Calculated properties

According to transition-state theory on r²SCAN+rVV10, the reaction HfCp(OMe)3 → Hf(C5H5)(OMe)2* + OMe* (HfCp(OMe)3 = (cyclopentadienyl)trimethoxohafnium) on disordered RuO2 on Ru(0001) with an OH density of 3.8 nm⁻² (ruthenium native-oxide model) (cell footprint 1.57 nm², gas pressure set to 10 Pa) (remark: this method missed its lab check on sticking probabilities; includes a change of the surface's moments; includes a rearrangement of the surface; one patch of a glass that a learned potential made; the saddle may be that of another motion; with estimated vibrations) has a log10 of the pre-exponential factor for the reaction from the adsorbed state in s⁻¹ at 250 °C of 12.5 and a lg(k/s⁻¹) for the reaction starting from the adsorbed state, 250 °C of -3.2.
According to transition-state theory on rev-vdW-DF2//r²SCAN+rVV10, tetrakis(dimethylamido)hafnium adsorbed on a full inhibitor layer of aniline (bound by aniline → C6H6N* + ½ H2; 3.9 per nm²), less one molecule per cell, on bare cubic TaN(100), distorted (1.54 nm² cell) (remark: not checked against measurements; its electronic state is in doubt; the ideal slab's distortion is peculiar to this cell; with estimated vibrations) has an Arrhenius parameter E_a of molecular desorption at 250 °C of 0.72 eV, a lg(k_des/s⁻¹), molecular desorption, T = 150 °C of 10.5 and a lg(k_des/s⁻¹), molecular desorption, T = 250 °C of 12.2.
At the RPBE//r²SCAN+rVV10 level, the reaction C8H20NSi* → CH2* + C7H18NSi* at a full inhibitor layer of butyl(dimethylamino)dimethylsilane (bound by SiMe2(nBu)(NMe2) → SiC8H20N* + ½ H2; 1.9 per nm²) on bare Ru(0001) (1.57 nm² cell) (remark: r2SCAN+rVV10 missed its lab check on layers' densities and losses; the products may lie far above their lowest places) shows a reaction energy ΔE, products in the adsorbed state of 0.30 eV.
At the rev-vdW-DF2//r²SCAN+rVV10 level, the reaction MoO2Cl2 → MoO2Cl2* (between the inhibitors) at a full inhibitor layer of butylsilane (bound by SiH3(nBu) → SiC4H11* + ½ H2; 5.6 per nm²) on bare TiN(100) (1.78 nm² cell) (remark: not checked against measurements; the reference layer relaxed to a lower form; the top may be a constrained point on the way into the layer) shows a saddle-point energy relative to the isolated reactants of 2.95 eV and an activation barrier from the adsorbed state of 3.21 eV.
At the optB88-vdW//r²SCAN+rVV10 level, the reaction [C4H9S]* + HfCl4 → Cl* + [C4H9S]HfCl3* at a full inhibitor layer of butanethiol (bound by BuSH → C4H9S* + ½ H2; 6.1 per nm²), less one molecule per cell, on bare tungsten(110) (A = 1.48 nm² per cell) (remark: not checked against measurements; the reference layer relaxed to a lower form) shows a reaction energy to the adsorbed products, relative to the separated reactants of -0.96 eV and a reaction energy between isolated reactants and isolated products of 1.65 eV.
At the r²SCAN+rVV10 level, HfCl4 adsorbed on a full inhibitor layer of butanoic acid (bound by nPrCOOH + OH* → C4H7O2* + H2O; 5.0 per nm²) on amorphous HfO2 with 6.7×10¹⁴ OH/cm² (A = 1.19 nm² per cell) (remark: not checked against measurements; one patch of a glass that a learned potential made) shows an energy change on adsorption of the intact molecule (negative if bound) of -0.46 eV.
At the rev-vdW-DF2//r²SCAN+rVV10 level, the reaction Ru(EtCp)2 → C14H17Ru* + H* (by C-H scission; Ru(EtCp)2 = bis(ethylcyclopentadienyl)ruthenium) at a full inhibitor layer of butanethiol (bound by BuSH → C4H9S* + H*; 2.5 per nm²), less one molecule per cell, on TiC (100), bare (A = 1.21 nm² per cell) (remark: not checked against measurements; an unconfirmed saddle) shows a saddle-point energy relative to the isolated reactants of 1.01 eV, an activation barrier from the adsorbed state of 2.09 eV and an inhibitor-induced shift in transition-state energy (inhibited minus uninhibited surface, each at its best site) of 0.28 eV.
At the HSE06-D3(BJ)//r²SCAN+rVV10 level, the reaction O-H* + Ru(PhEt)(Et-chd) → O-Ru(PhEt)(Et-chd·H)* (Ru(PhEt)(Et-chd) = (1-ethyl-1,4-cyclohexadiene)(ethylbenzene)ruthenium) on amorphous MoO3, OH coverage 4.1 nm⁻² (native MoOx model) (A = 1.46 nm² per cell) (remark: r2SCAN+rVV10 missed its lab check on barriers; a lower path may exist; from a constrained structure, not a true saddle; one patch of a glass that a learned potential made) shows an activation barrier from the adsorbed state of 2.26 eV and a saddle-point energy relative to the isolated reactants of 0.06 eV.
According to HSE06-D3(BJ)//r²SCAN+rVV10, MoCl5 adsorbed on a full inhibitor layer of 3-hexyne (bound by hexyne + H* → C6H11*; 2.7 per nm²), less one molecule per cell, on amorphous WO3, OH coverage 4.1 nm⁻² (native WOx model) (A = 1.46 nm² per cell) (remark: not checked against measurements; one patch of a glass that a learned potential made) has an energy change on adsorption of the intact molecule (negative if bound) of -0.98 eV.
At the r²SCAN+rVV10 level, the reaction Ru(tmm)(CO)3 → Ru(tmm)(CO)2* + CO* (Ru(tmm)(CO)3 = tricarbonyl(trimethylenemethane)ruthenium) on bare tetragonal W2N(001), β-Mo2N-type (A = 1.46 nm² per cell) (remark: this method missed its lab check on barriers; an unconfirmed saddle; the adsorbed molecule has a nearly broken bond; the saddle may be that of another motion; the slab has a lower form) shows an activation barrier from the adsorbed state of 0.74 eV.
At the ωB97M-V//r²SCAN+rVV10 level, the reaction ZnEt2 → ZnEt* + Et* (ZnEt2 = diethylzinc) on amorphous Al2O3 with 7.2×10¹⁴ OH/cm² (A = 1.11 nm² per cell) (remark: not checked against measurements; one patch of a glass that a learned potential made; other bonds change too; the slab has a lower form) shows a reaction energy to the adsorbed products, relative to the separated reactants of -0.31 eV.
At the transition-state theory on rev-vdW-DF2//r²SCAN+rVV10 level, the reaction C7H5O2* → C7H5O* + O* at a full inhibitor layer of benzoic acid (bound by PhCOOH → C7H5O2* + ½ H2; 5.4 per nm²) on bare Cu(111) (1.48 nm² cell) (remark: r2SCAN+rVV10 missed its lab check on layers' densities and losses; faster ways of decomposing weren't searched; other bonds change too; the product can fall back, so it assumes a further step that takes 1 s; the products may lie far above their lowest places; with estimated vibrations) shows a log10 of the site-normalised net rate (s⁻¹) at 150 °C, parallel reactions not considered of -24.1, a log10 of the site-normalised net rate (s⁻¹) at 250 °C, parallel reactions not considered of -19.5, a log10 of the site-normalised net rate (s⁻¹) at 350 °C, parallel reactions not considered of -16.4 and a log10 of the site-normalised net rate (s⁻¹) at 450 °C, parallel reactions not considered of -14.2.